Simulation summary

Q: What does a mean-field microkinetic model on r2SCAN+rVV10//rev-vdW-DF2 (worse than guessing on published processes) give for thermal ALD of IrAl on Al/Ir-terminated IrAl(110) using sequential pulses of Ir(acac)(CO)₂, Al(CH₃)₃ and H₂ (doses: 10 Pa for 2 s then 100 Pa for 10 s then 100 Pa for 10 s, with 5 s purges, acac: acetylacetonate) (remark: this model missed its lab check; growth from the precursor alone may be false; the model has no sink for the precursor's carbon, so any that stays limits growth; growth, off the film's composition, with solid Al4C3 favoured; the co-reactant alone keeps depositing its own metal)?
A: The net growth per cycle (GPC) of Al at 400 °C is 4.0 atoms/nm² and the net growth per cycle (GPC) of Ir at 400 °C is 0.57 atoms/nm².

Task: estimate the a mean-field microkinetic model on RPBE//rev-vdW-DF2 (worse than guessing on published processes) result for the thermal ALD process for RhAl with Rh(CH₂CHCH₂)₃ as the first precursor and Al(C₂H₅)₃ as the second reactant on Al- and Rh-co-terminated RhAl(110) (doses: 10 Pa for 2 s then 100 Pa for 10 s, with 5 s purges) (remark: this model missed its lab check; the model has no sink for the precursor's carbon, so any that stays limits growth; no growth of RhAl; that may be false, as this functional puts deposition too far uphill).
Answer: net growth per cycle (GPC) of Al at 100 °C 0.00 atoms/nm², net growth per cycle (GPC) of Rh at 100 °C 0.00 atoms/nm², net growth per cycle (GPC) of Al at 200 °C 0.00 atoms/nm² and net growth per cycle (GPC) of Rh at 200 °C 0.00 atoms/nm²